GGA-PBE predicts that NaBF4 (I-4) has a bulk modulus of 2 GPa.
r²SCAN gives Gd1 K1 O3 Pd1 (C2/m) a bulk modulus of 86 GPa.
r²SCAN predicts that MgScSe2 (P-3m1) has a bulk modulus of 75 GPa.
r2SCAN+rVV10 gives Au1 Cs1 Ge4 Rb2 (Pmmn) a bulk modulus of 22 GPa.
r2SCAN+rVV10 predicts that Al1 As2 O6 Tl1 (P-3) has a bulk modulus of 48 GPa.
GGA-PBE predicts that Os4 Pb1 Pt5 (Cmmm) has a bulk modulus of 225 GPa.
r2SCAN+rVV10 predicts that TlSbTe2 (P-1) has a bulk modulus of 22 GPa.
r²SCAN predicts that As1 Os1 Sb1 (P2₁2₁2₁) has a bulk modulus of 156 GPa.
GGA-PBE gives As1 Ni1 Rh1 (P4/nmm) a bulk modulus of 190 GPa.
r2SCAN+rVV10 predicts that rubidium tetrafluoroaluminate (I4/mcm) has a bulk modulus of 59 GPa.
r²SCAN gives Au2 In3 Pd1 (Cmcm) a bulk modulus of 87 GPa.
r2SCAN+rVV10 gives Ba8PbGe3 (Pm) a bulk modulus of 24 GPa.
GGA-PBE predicts that NaCl-type gadolinium(III) nitride has a bulk modulus of 148 GPa.
r²SCAN gives NbIrGe (Pnma) a bulk modulus of 242 GPa.
r2SCAN+rVV10 predicts that Cu1 Hf1 Te3 Tl1 (Cmcm) has a bulk modulus of 38 GPa.
r2SCAN+rVV10 predicts that Pb2MoO5 (C2/m) has a bulk modulus of 40 GPa.
r²SCAN gives Mo1 V1 W2 (Fm-3m) a bulk modulus of 281 GPa.
r²SCAN predicts that B1 H1 Ti1 (R-3m) has a bulk modulus of 206 GPa.
r²SCAN predicts that Cl1 S2 Sc1 Tl2 (P2₁/m) has a bulk modulus of 28 GPa.
r²SCAN gives TaOsSb (F-43m) a bulk modulus of 205 GPa.
r2SCAN+rVV10 gives Hg3B4O8 (P-1) a bulk modulus of 37 GPa.
GGA-PBE predicts that cubic perovskite praseodymium orthoaluminate (spin-restricted) has a bulk modulus of 196 GPa.
r²SCAN gives Cr2 Mo1 Si6 (C222) a bulk modulus of 215 GPa.
r²SCAN predicts that Cs2 F5 Sc1 (P4/mmm) has a bulk modulus of 23 GPa.
r²SCAN predicts that hexagonal U₂Mo has a bulk modulus of 184 GPa.
r²SCAN gives Ni3 Pa1 S4 (Pm-3n) a bulk modulus of 131 GPa.
r²SCAN predicts that Al5 B2 C2 Mo1 (P3m1) has a bulk modulus of 161 GPa.
r²SCAN predicts that TaWN (P4/nmm) has a bulk modulus of 340 GPa.
r²SCAN predicts that Cu1 Ga1 Ge1 Ni5 (Pmm2) has a bulk modulus of 202 GPa.
GGA-PBE gives Mg2In5Ga (P4mm) a bulk modulus of 38 GPa.
r²SCAN predicts that sodium monouranate (Pbam) has a bulk modulus of 65 GPa.
r²SCAN predicts that GdRhSb (Pnma) has a bulk modulus of 116 GPa.